Simulation summary

According to WC, MoGeSi [I4mm] (remark: doubtful: it includes the strain energy of another functional's geometry) has an E$_{form}$ of -0.4 eV/atom. At the optB88-vdW level, Mo$_2$S$_3$Se [Imm2] (remark: doubtful: it includes the strain energy of another functional's geometry) shows an E$_{form}$ of -1.0 eV/atom. At the DFT-PBEsol level, TaEr [P$\bar{6}$m2] shows an E$_{form}$ of 0.4 eV/atom. At the DFT-PBEsol level, InTaSe$_2$ [P$\bar{6}$m2] shows an E$_{form}$ of -0.7 eV/atom.